{"compound": "trigonal Re2Se3Te", "space_group": "P3m1", "system": "at the lattice parameters of W2Se3Te", "method": "PBE+D3(BJ)", "density of states within about 0.2 eV of the Fermi level [states/eV per atom]": 0.782, "spin polarisation near the Fermi level [%]": 18.93, "largest spin moment on one atom [μB]": 0.436}
{"compound": "orthorhombic Cd2WC2", "space_group": "Imm2", "method": "DFT (PBEsol)", "energy of formation [eV/atom]": 1.0}
{"compound": "orthorhombic KAgAlF5", "space_group": "Pmmm", "system": "sheared by +3.38% between the [001] and [100] axes", "method": "DFT (PBEsol)", "mean electron mass [m_e]": 0.65}
{"compound": "monoclinic LaAsP2", "space_group": "C2/m", "method": "DFT (PBE)", "density of states within about 0.2 eV of the Fermi level [states/eV per atom]": 0.413}
{"compound": "CdGeCl6", "system": "atomically thin sheet", "method": "DFT (PBEsol)", "energy of formation [eV/atom]": -0.9}
{"compound": "monoclinic Sc2Ge2O7 (scandium pyrogermanate)", "space_group": "C2/c", "method": "DFT (PBE)", "volume [Å³/atom]": 13}
{"compound": "rhombohedral Pb3Si3N8", "space_group": "R3", "system": "at the lattice parameters of Ge3Si3N8", "method": "DFT (PBEsol)", "mean electron mass [m_e]": 0.20}
{"compound": "tetragonal Mg3ZnO4", "space_group": "P4/mmm", "method": "DFT (PBEsol)", "energy of formation [eV/atom]": -2.4}
{"compound": "Ti6InSb", "space_group": "P-6m2", "system": "at 7.5 GPa", "method": "DFT-LDA", "density of states within about 0.2 eV of the Fermi level [states/eV per atom]": 1.055}
{"compound": "rhombohedral Zn3GeO4", "space_group": "R3m", "method": "rev-vdW-DF2", "volume [Å³/atom]": 13}
{"compound": "V3CrO8", "space_group": "C2/m", "system": "-1.5% biaxial strain in the (100) plane", "method": "DFT (PBE)", "density of states within about 0.4 eV of the Fermi level [states/eV per atom]": 0.441, "spin polarisation near the Fermi level [%]": 74.11, "largest spin moment on one atom [μB]": 2.455, "energy relative to the unstrained cell [meV/atom]": 4.164, "mean in-plane stress, positive in tension [GPa]": -4.348}
{"compound": "In3GaSe3S", "space_group": "P3m1", "system": "-1.6% biaxial strain in the (0001) plane", "method": "PBE+D3(BJ)", "strain normal to the (0001) plane [%]": 1.141}
{"compound": "monoclinic YScInN3", "space_group": "C2/m", "system": "P = 12 GPa", "method": "DFT (PBEsol)", "hole mass (harmonic mean over directions) [m_e]": 0.543}
{"compound": "SbAlSe2Te", "system": "atomically thin sheet", "method": "DFT (PBEsol)", "remark": "without LO-TO splitting", "top optical phonon [cm-1]": 318}
{"compound": "Ca2BVO6", "space_group": "R3", "method": "DFT (PBEsol)", "remark": "doubtful", "hole mass (harmonic mean over directions) [m_e]": 2.766}
{"compound": "Pb3C2Ge", "space_group": "Cm", "method": "DFT (PBEsol)", "volume [Å³/atom]": 22}